Ni4Au2Sn7 (100) surface in C2/m, No. 12, 19.7 Å film
functional: DFT-PBEsol
vacuum work function: 4.53 eV